According to DFT (PBEsol), the band of the O-H stretch of hydrogen-bonded OH bonded to Si (the highest in wavenumber of 3 such; one mode per cell) at the reacting site after the step O-SiMe3* + Sn(NMe2)4 → O-Sn(NMe2)3* + SiMe3(NMe2) (earlier: SiMe3(NMe2) binds at O-H and loses NMe2 as HNMe2) on α-cristobalite SiO2(101) with 4.9 single silanols per nm² (1.6 nm² cell) (remark: such values missed their lab check in r2SCAN+rVV10; the product may have lower forms) has a ν̃_harm of 3308 1/cm.